Computed values

* substitutional Ag at the Al site of the Σ5 (310)[001] symmetric tilt grain boundary in CsCl-type RhAl, Al substitutional site, 1.9 Å off the boundary plane, 1 solute/0.84 nm²: r2SCAN (remark: not checked against measurements) segregation energy from a substitutional site in bulk RhAl (negative if bound) -0.05 eV